We ran RPBE on a silicon dangling bond back-bonded to three silicon atoms near the interface of HfO2 with Si(001) (0.6 Å into the Si from interface 1, the upper (001) face of Si against HfO2, total charge 0, reaction: among the atoms of Si• + HF, a step that breaks Si-Si, Hf-F and O-H and forms Si-F, Si-H and O-Hf) (remark: one path at one site in one model; an end point may not be fully relaxed; the path dips below its end; not checked against measurements) and found that its EFS − E(DB⁰) − E(HF, gas) is -0.24 eV.